{"formula": "wurtzite GaN", "sg": "P63mc", "case": "As on N's site next to Fe on Ga's site, charge +2, spin 5/2, about Cs symmetry, nucleus: Ga with 4 N at 1.93 to 1.96 Å, 3.29 Å from the atom with the most spin, mean of 2 alike", "xc": "HSE06", "remark": "a state with opposed spins is lower; not HSE06's ground state", "e²qQ/h for ⁶⁹Ga [MHz]": -8.56, "EFG asymmetry parameter η": 0.34, "spin-up minus spin-down electron count in the atom's Voronoi cell [electrons]": 0.009, "s contribution to the site's PAW-sphere spin magnetisation [electrons]": 0.002, "p-orbital spin population in the atom's PAW sphere [electrons]": 0.005, "d-orbital spin population in the atom's PAW sphere [electrons]": 0.004}